Calculated properties

an extra S atom in amorphous WSi2, in one cell, at the highest saddle of the easiest endless path, with nearby atoms Si 2.17, W 2.36, W 2.37, Si 2.45, W 2.78 Å away / r²SCAN (remark: a learned potential made the glass; no mode is imaginary here, as the unstable one also moves the host) / vibrational frequency ν_min of S (lowest of 3 modes, fixed host) 148 cm⁻¹ / ν_2 of S (fixed host, ν_1 ≤ ν_2 ≤ ν_3) 355 cm⁻¹ / wavenumber of the highest of three localised sulfur modes in a rigid host 373 cm⁻¹
the aqueous conversion of [Zr(H3SiO4)2(OH)3(H2O)]⁻ (distorted octahedral, singlet, ligand bound by 2 O, protonated at O ×6) to [Zr(H3SiO4)2(OH)3(H2O)]⁻ (octahedral, singlet, ligand bound by 2 O, protonated at O ×6), ligand, in any protonation state: silicate / r²SCAN-D4/SMD//B3LYP-D4 with no outer waters (remark: not checked against measurements) / standard Gibbs free energy change at 25 °C -7.5 kJ mol⁻¹
HfZrO4 (space group Pc), Ag on Hf's site, polar orthorhombic phase, Hf and Zr in alternate (001) planes, charge 0, spin 1/2, about C1 symmetry, nucleus: Hf with 8 O at 2.04 to 2.69 Å, 2.69 Å from the atom with the most spin / HSE06 (remark: hardly checked against measurements for such a metal; the isotropic part lacks core polarization) / ¹⁷⁷Hf principal hyperfine coupling constant (smallest in magnitude) -8.25 MHz / ¹⁷⁷Hf A-tensor eigenvalue of intermediate magnitude -8.92 MHz / ¹⁷⁷Hf HFC principal value A_ii (greatest in magnitude) -9.89 MHz
a regular Si-Si bond with added Cl near the interface of Si4O5N2 on Si(001), 1.0 Å into the Si from interface 1 / TASK (remark: one site in one model; a metastable level in HSE06; the defect moves or rebonds away from this site; its rebonding leaves an atom further out short of a bond; the same calculation in HSE06 missed its lab check) / E(+1/0) − E_V, with E_V of Si 0.40 eV
gaseous Al(NH3), name: amminealuminium / G0W0@ωB97X-D3(BJ)//ωB97X-D3(BJ) (remark: not checked against measurements; a structure keeps a stray imaginary mode) / binding energy of occupied level 1, counted from the highest, with levels of like energy grouped 5.0 eV / binding energy of occupied level 2, counted from the highest, with levels of like energy grouped 8.2 eV / binding energy of occupied level 3, counted from the highest, with levels of like energy grouped 9.0 eV / binding energy of occupied level 4, counted from the highest, with levels of like energy grouped 14.0 eV / binding energy of occupied level 5, counted from the highest, with levels of like energy grouped 18.2 eV / binding energy of occupied level 6, counted from the highest, with levels of like energy grouped 29.3 eV
MgO (space group Fm-3m), Li on Mg's site next to N on O's site, charge 0, spin 1, about C2v symmetry / HSE06 / sum of Li atomic spin populations 0.02 electrons / sum of Mg atomic spin populations 0.05 electrons / sum of N atomic spin populations 1.58 electrons / sum of O atomic spin populations 0.35 electrons
Ca substitutional at the Mo site of freestanding single-layer 2H-MoS2 / dielectric-dependent range-separated hybrid r²SCAN (remark: such values missed their lab check) / charge-state transition level (0/+1) referenced to the VBM 0.34 eV / charge-state transition level (0/+1) under the CBM 2.42 eV / position of the +1/0 defect transition level relative to E_vac -6.32 eV / charge-state transition level (-1/0) referenced to the VBM 1.34 eV / charge-state transition level (-1/0) under the CBM 1.41 eV / position of the 0/-1 defect transition level relative to E_vac -5.32 eV
amorphous In-Ga-Zn-O (In:Ga:Zn = 5:1:6), O atom (of a hydroxyl; neighbours Zn at 2.02 Å (which has 4 O), In at 2.12 Å (5 O), In at 2.37 Å (6 O); H at 0.972 Å; 0.97 Å from the defect) at two interstitial H from a split H2 (charge 0; as one H on metal and a hydroxyl; the metals nearest to either H are Zn at 1.7 Å, Zn at 1.8 Å, In at 2.7 Å, Zn at 2.7 Å and Zn at 2.7 Å) / r²SCAN ΔSCF (remark: a learned potential made the glass) / O 1s XPS binding energy shift vs. the mean over O atoms in the defect-free film 1.97 eV
gas-phase ion-pair formation e⁻ + SeMePh → SePh⁻ + CH3⁺ + e⁻ / PBE0-D3(BJ)//ωB97X-D3(BJ) (remark: not checked against measurements) / thermochemical threshold at 0 K 10.30 eV
antipolar orthorhombic (Pbca) Hf0.5Zr0.5O2 with Ga on 9.38% of the cation sites and P on 9.38% of the cation sites, stress-free, one quasi-random Hf13Zr13Ga3P3O64 cell / r²SCAN+rVV10 / crystal volume per cation-sublattice site 33.11 Å3
Ta2C (space group P-3m1), dissolved La, rich limits set by the pure elements or spontaneous vacancies, ignoring other compounds / PBEsol on r²SCAN geometries (remark: the same calculation in r2SCAN missed its lab check) / Ta-rich equilibrium activation enthalpy of diffusion via V_Ta, with its most stable site as the zero of energy 7.83 eV / equilibrium E_a for Ta-vacancy-assisted diffusion from the ground-state site, C-rich 6.83 eV
single Cs atom on S-deficient freestanding monolayer 1T-HfS2, one S atom removed from the top surface / HSE06+rVV10 on r²SCAN+rVV10 geometries (remark: the same calculation in r2SCAN+rVV10 missed its lab check; may not be converged) / E_TS − E_free atom for penetration through the sheet 3.21 eV / energy difference between the penetration transition state and an adatom on the pristine sheet, positive if the transition state is higher 6.10 eV